Calculated properties

Ti incorporated on the B sublattice in cubic BAs (total magnetic moment 0 μB for q = +1 and 1 μB for q = 0, metastable configuration at q = +1) was studied in HISS (remark: this method missed its lab check), where its (+1/0) thermodynamic transition level above the valence band edge equals 0.25 eV and its (+1/0) thermodynamic transition level below the conduction band edge equals 1.90 eV. an interstitial Mn atom in porous organosilicate glass (SiCOH) with two methyls per three Si atoms (averaged over the lowest-energy site in each cell) was studied in DD-PBE0 on r²SCAN geometries (remark: not checked against measurements; the glass is a bond-switching model), where its (+2/+1) thermodynamic transition level above the valence band edge equals 5.41 eV and its (+1/0) thermodynamic transition level above the valence band edge equals 6.10 eV. Within r²SCAN with HSE06 band edges, Br incorporated on the F sublattice in beta-YF3 (4c site, 3 Y and 8 F neighbors at an average distance of 2.63 Å) (remark: the carriers may be the host's own; a charge may not be stable; the host's gap may be too narrow; the carriers probably lie mostly on the host's atoms) is found to have a (0/-3) thermodynamic transition level above the valence band edge of 9.43 eV, a (0/-3) thermodynamic transition level below the conduction band edge of 0.83 eV, a (-3/-4) thermodynamic transition level above the valence band edge of 9.76 eV and a (-3/-4) thermodynamic transition level below the conduction band edge of 0.50 eV. Ag incorporated on the Mo sublattice in 2H-MoSe2 was studied in DD-RSH-CAM (remark: less sure for a partly filled d or f shell), where its (0/-1) thermodynamic transition level above the valence band edge equals 0.59 eV and its (0/-1) thermodynamic transition level below the conduction band edge equals 0.79 eV. Cu on Al's site in α-Al2O3 [R-3c] (net spin 1 μB at charge +1 and 2 μB at charge 0) was studied in DD-r²SCAN, where its (+1/0) thermodynamic transition level above the valence band edge equals 1.06 eV and its (+1/0) thermodynamic transition level below the conduction band edge equals 9.09 eV. Within r²SCAN with HSE06 band edges, a Mn interstitial defect in GaAl3P4 [P-43m, no. 215] (atomically ordered alloy) (remark: a lower state may be missing; less sure for a partly filled d or f shell) is found to have a (+2/+1) thermodynamic transition level above the valence band edge of 1.34 eV, a (+2/+1) thermodynamic transition level below the conduction band edge of 0.97 eV, a (+1/0) thermodynamic transition level above the valence band edge of 1.89 eV and a (+1/0) thermodynamic transition level below the conduction band edge of 0.42 eV. Within DD-RSH-CAM + a hydrogenic model with r²SCAN's band mass, Br on Te's site in rhombohedral Bi2Te3 [R-3m] (on the 3a site with 6 Bi neighbours at a mean 3.27 Å) (remark: spin-orbit coupling matters here, and is left out; this method missed its lab check) is found to have a (+1/0) thermodynamic transition level above the valence band edge of 0.70 eV and a (+1/0) thermodynamic transition level below the conduction band edge of 0.00 eV. Within r2SCAN, P incorporated on the O sublattice in zincite (ZnO) (total magnetic moment 0 μB for q = +1 and 1 μB for q = 0) (remark: one charge is never the lowest (negative U); the spin is unsure; this method missed its lab check) is found to have a (+1/0) thermodynamic transition level above the valence band edge of 0.13 eV and a (+1/0) thermodynamic transition level below the conduction band edge of 1.13 eV. The F–Al complex (F(O)–Al(Si)) in low quartz (SiO2) (most stable geometry for each charge state) was studied in HSE06 (remark: not checked against measurements), where its (+1/0) thermodynamic transition level above the valence band edge equals 0.11 eV, its linear pressure coefficient of ε(+1/0) − E_VBM equals -2 meV/GPa and its d[E_C − ε(+1/0)]/dP equals 107 meV/GPa. Pd incorporated on the Sc sublattice in cubic Sc2O3 [Ia-3, no. 206] (8a site, CN = 6 (O), d_avg = 2.12 Å) was studied in G0W0 from r²SCAN + r²SCAN relaxation energies (remark: less sure for a partly filled d or f shell; a charge may not be stable; the host's gap may be too narrow; not converged with the cell's size; not checked against measurements), where its (-2/-3) thermodynamic transition level above the valence band edge equals 4.67 eV. Pd incorporated on the Ge sublattice in alpha-GeSe [Pnma, no. 62] was studied in r²SCAN+rVV10 with HSE06 band edges (remark: less sure for a partly filled d or f shell; a charge may not be stable), where its (0/-1) thermodynamic transition level above the valence band edge equals 0.56 eV, its (0/-1) thermodynamic transition level below the conduction band edge equals 0.80 eV, its (-1/-2) thermodynamic transition level above the valence band edge equals 0.72 eV and its (-1/-2) thermodynamic transition level below the conduction band edge equals 0.64 eV. Y incorporated on the Mg sublattice in MgZnO2 [Pmc21, no. 26] (atomically ordered alloy) was studied in r²SCAN with HSE06 band edges + a hydrogenic model with r²SCAN's band mass (remark: the host's gap may be too narrow; this method missed its lab check), where its (+1/0) thermodynamic transition level above the valence band edge equals 3.78 eV and its (+1/0) thermodynamic transition level below the conduction band edge equals 0.08 eV.